formula & space group & case & method & remark & result \\
\hline
BaAu$_{3}$Si & I4mm, no. 107 & Li$_{Au}$ defect (9-fold site), 1 in every 15 substituted & optB88-vdW & doubtful: it includes the strain energy of another functional's geometry & ΔE$_{sub}$ 0.2 eV \\
Ti5Sb3 & I4/mcm & (101) surface, 12.0 Å film & r²SCAN & - & WF 4.0 eV \\
D022 TaAl$_{3}$ & - & - & vdW-DF-cx & - & average DOS within approximately ±0.4 eV of the Fermi level 0.188 states/eV per atom \\
Mg5PdIn2 & I4/mmm & - & HSE12s & - & calculated bandgap energy 0.0 eV \\
TiW$_{6}$ & R$\bar{3}$m, no. 166 & Hf$_{Ti}$ defect, 1 in every 4 substituted & r²SCAN & - & ΔE$_{sub}$ 0.6 eV \\
Sr2Pd4BiSb & C2/c & - & HSE & doubtful: it includes the strain energy of another functional's geometry & mixing enthalpy with respect to Pmmn SrPd$_{2}$Bi and Pmmn SrPd$_{2}$Sb -2.940 meV per atom \\
monoclinic P1 Si1 Te2 Y4 & P2/m & - & r²SCAN & - & V/N 27 Å^3/atom \\
ScMn$_{4}$Al$_{8}$ & C2/m, no. 12 & Zn$_{Al}$ defect (12-fold site), 1 in every 16 substituted & r²SCAN & - & ΔE$_{sub}$ 0.7 eV \\
YW$_{4}$O$_{12}$ & I4/mmm, no. 139 & neutral H$_{i}$ defect, supercell of 34 atoms & GGA-PBEsol & doubtful: a missing or small moment may come from starting with too little spin, or none & average DOS within approximately ±0.4 eV of the Fermi level 0.259 states/eV per atom \\
NaAg$_{4}$Cl$_{5}$ & I4/mmm, no. 139 & - & GGA-PBEsol & without LO-TO splitting & maximum zone-center phonon frequency (no LO-TO splitting) 204 cm-1 \\
Zr$_{3}$RuRh$_{2}$ & P$\bar{3}$m1, no. 164 & Ti$_{Zr}$ defect (next to 5 Rh and 3 Ru), 1 in every 18 substituted & r²SCAN & - & cell length a 4.618 Å; lattice parameter c 5.648 Å; mean dopant-site bond length (CN = 8) 2.765 Å; change in cell volume per atom -0.881 % \\
HfZr$_{2}$Se$_{2}$Te$_{4}$ & Cm, no. 8 & - & r2SCAN+D3(BJ) & - & cell length a 20.32 Å; b-axis lattice constant 3.916 Å; lattice parameter c 6.608 Å; ρ 6.499 g/cc; avg. NN distance r$_{NN}$ 2.765 Å; conventional-cell β 90.41 ° \\
Zn$_{6}$InGa$_{8}$ & R$\bar{3}$, no. 148 & - & PBEsol+D3 & doubtful & average DOS within approximately ±0.4 eV of the Fermi level 0.360 states/eV per atom \\
DyCuAs2 & P4/nmm & (100) surface, 3.9 Å film & GGA-PBEsol & doubtful & average DOS within approximately ±0.2 eV of the Fermi level 2.192 states/eV per atom \\
A15 Cr$_{3}$Rh & - & Y$_{Rh}$ defect, x_Y = 12.5% & r²SCAN & - & cell length a 4.646 Å; mean dopant-site bond length (CN = 12) 2.762 Å \\
PtPd$_{3}$In$_{4}$ & R3, no. 146 & neutral V$_{Pt}$ defect, pure-element reservoirs, 32-atom supercell & PET-OMAD-S (machine-learned potential) & - & formation energy E$_{f}$ 1.2 eV \\
TiRhPtZn(1 0 0) & I$\bar{4}$m2, no. 119 & 10.0 Å thick film & AM05 & - & WF 4.2 eV \\
MgSc2GeO6 & R3 & - & GW (G₀W₀@r2SCAN) & - & calculated width of the largest electronic gap close to E$_{F}$ 6.869 eV; calculated ε(lowest unoccupied) − ε(highest occupied) 6.869 eV \\
Ti$_{2}$Ge(10$\bar{1}$0) & P6$_{3}$/mmc, no. 194 & 11.6 Å thick film & r²SCAN & - & WF 4.1 eV \\
Zn$_{6}$S$_{3}$Se$_{2}$Te & P3m1, no. 156 & - & B1WC & - & calculated width of the largest electronic gap close to E$_{F}$ 1.149 eV; calculated ε(lowest unoccupied) − ε(highest occupied) 1.149 eV \\
Mg$_{8}$Ga(0 0 1) & I4/mmm, no. 139 & 6.6 Å thick film & HSE & doubtful: it includes the strain energy of another functional's geometry & surface energy σ 0.8 J m⁻² \\
LaNi2GeN & Cmcm & - & GGA-PBEsol & - & bulk modulus B$_{0}$ 154 GPa \\
ordered NbNiGe$_{0.5}$Si$_{0.5}$(1 1 0) & Pmc2$_{1}$, no. 26 & 9.8 Å thick film & HSE & - & WF 3.5 eV \\
Ti$_{2}$WRh & - & (110)-oriented film, approximately 9 Å thick, with Hf on the outermost Ti sites & PBEsol+DMFT & - & maximum dynamically screened moment of a d shell in the paramagnetic state 0.074 μ_B; largest instantaneous d-shell moment m$_{inst}$ 1.569 μ_B; effective mass enhancement 1.038 \\